| formula | space group | case | method | result |
|---|---|---|---|---|
| tetragonal Ag2TeI4 | I4/m | -0.8% (100) biaxial strain | PBEsol | calculated smallest direct gap 1.465 eV |
| cubic InLaF6 | Fm-3m | -1% (001) biaxial strain | vdW-DF3-opt1 | volume 20.9 Å³ per atom |
| PbGe2 | Cm | - | PET-OMat-S (machine-learned potential) | volume 30.0 Å³ per atom |
| tetragonal B2PAs | P-4m2 | shear strain of +1.5% between the [100] and [001] directions | PET-MAD-S 1.6 (machine-learned potential) | mean lattice thermal conductivity at 300 K 366.8 W/(m K); lattice thermal conductivity across the c axis at 300 K 391.9 W/(m K); lattice thermal conductivity along the c axis at 300 K 316.5 W/(m K); mean lattice thermal conductivity at 300 K with a single isotope of each element 386.8 W/(m K) |